First-principles data

With DFT (r2SCAN), we obtain for Ag3 Ba2 Zn2 (Cmcm, no. 63) a formation energy from the elements of -0.2 eV per atom.

With r²SCAN+rVV10, we obtain for Cs3 Fe2 S4 (Pnma, no. 62) a B/G of 1.94, a longitudinal sound velocity v$_{L}$ of 3.30 km/s, a shear-wave speed c$_{s}$ of 1.82 km/s, an average sound speed v$_{avg}$ of 2.03 km/s, a θ$_{Debye}$ of 195 K and a minimum phonon thermal conductivity of 0.40 W/m-K.

Calculations on Ca2 Cu3 P4 Zn1 (P$\bar{4}$m2, no. 115) with DFT (r2SCAN) yield a resistivity × MFP, worst axis of 324 ×10⁻¹⁶ Ω m².

With r²SCAN+U, we obtain for Ba6Co6O16F (Cm) an effective electron mass in the b direction of 10 m0 and a conduction-band effective mass along a of 22 m0.